Calculated properties

| Crystal | Space group | Theory | DOS within ~0.4 eV of E$_{F}$ [states/eV per atom] |
|---|---|---|---|
| monoclinic HfZrO$_{3}$ | #12 | MS-PBEl | 0.267 |
| tetragonal Hf$_{4}$ZrC$_{2}$N$_{3}$ | #107 | HSE06 hybrid DFT | 0.211 |